Calculated properties

r2SCAN+U run on SrLaCrO4 (I4mm), (100) surface, ending in SrLaCrO4 over SrLaCrO4, from the bulk band edges finished: IP = 3.45 eV
DFT (r2SCAN) run on Ru2SeS3 (P21), (100) facet, terminated by 2 S over Ru, from the bulk band edges finished: IP = 5.43 eV
DFT (r2SCAN) run on calcium diselenite (CaSe2O5) (Pbca), (001) facet, terminated by O over O, from the bulk band edges finished: IP = 6.59 eV
hybrid DFT (HSE06) run on Be4Te3Se (P-4m2), (114) surface, ending in Be4Te3Se over Be4Te3Se, from the bulk band edges finished: IP = 5.74 eV
hybrid DFT (HSE06) run on cubic potassium antimonide, (110) facet, terminated by K3Sb over K3Sb, from the bulk band edges finished: IP = 3.23 eV; vs lab value: K3Sb (phase not stated): ionisation energy 2.6 eV (film, effective photoemission threshold of photocathode)
DFT (r2SCAN) run on rubidium tetracyanoplatinate (Rb2Pt(CN)4) (Imma), (101) facet, terminated by N over Rb, from the bulk band edges finished: IP = 6.10 eV
r2SCAN+rVV10 run on AgAlTeSe (Cc), (010) facet, terminated by AlSe over AgTe, from the bulk band edges finished: IP = 5.65 eV
DFT (r2SCAN) run on Zr2Pd2GaBi (I-42d), (101) facet, terminated by ZrBi over Pd and ZrGa, from the bulk band edges finished: IP = 4.18 eV
hybrid DFT (HSE06) run on AgNi(CO3)2 (C2/c), (11-1) facet, terminated by O over O and Ag, from the bulk band edges finished: IP = 7.93 eV
hybrid DFT (HSE06) run on Cu2CdSiSe2S2 (C2), (201) facet, terminated by S over Si, from the bulk band edges finished: IP = 5.93 eV
DFT (r2SCAN) run on Sc2GeO5 (C2/c), (10-1) facet, terminated by O over ScO, from the bulk band edges finished: IP = 7.94 eV
DFT (r2SCAN) run on Ba2Ge (Pnma), (100) facet, terminated by Ba over Ba and 2 Ge, from the bulk band edges (remark: The ionisation energy lies outside the usual range, so it may be wrong) finished: IP = 1.78 eV
hybrid DFT (HSE06) run on CrSbSe3 (Pnma), (001) surface, ending in Se over Sb, from the bulk band edges finished: IP = 5.40 eV
DFT (r2SCAN) run on CaMg2As2 (P-3m1), (10-12) facet, terminated by As over Mg, from the bulk band edges finished: IP = 4.55 eV
hybrid DFT (HSE06) run on NaBe4SbO7 (P63mc), (11-20) facet, terminated by a half-occupied layer of Be2O4 over NaBe2SbO3, from the bulk band edges finished: IP = 8.63 eV
DFT (r2SCAN) run on NaMn(CN)3 (R-3), (01-12) facet, terminated by N over NaC, from the bulk band edges finished: IP = 5.45 eV
hybrid DFT (HSE06) run on Ba2FeO4 (P21/c), (011) surface, ending in O over BaO2, from the bulk band edges finished: IP = 5.12 eV
r2SCAN+U run on SrMgCoF6 (P-31c), (10-11) facet, terminated by F (out of SrF2) over Co and F, from the bulk band edges finished: IP = 6.68 eV
DFT (r2SCAN) run on Cu2FeSiSe4 (I-42m), (101) facet, terminated by a half-occupied layer of Fe over Se, from the bulk band edges finished: IP = 5.55 eV
hybrid DFT (HSE06) run on CsDyMo2O8 (P2/c), (101) surface, ending in O over O and 2 O, from the bulk band edges (remark: 4f levels left out) finished: IP = 8.59 eV
hybrid DFT (HSE06) run on clinosafflorite (cobalt diarsenide), (100) facet, terminated by As over Co, from the bulk band edges finished: IP = 5.02 eV
hybrid DFT (HSE06) run on PbSnTe2 (P4/mmm), (100) facet, terminated by a half-occupied layer of SnTe over PbTe, from the bulk band edges finished: IP = 4.23 eV
r2SCAN+U run on ZrVO4 (I41/a), (112) surface, ending in O over 2 O, from the bulk band edges finished: IP = 5.79 eV
hybrid DFT (HSE06) run on Na2TiCl4 (Pbam), (011) surface, ending in NaCl over Cl, from the bulk band edges finished: IP = 4.62 eV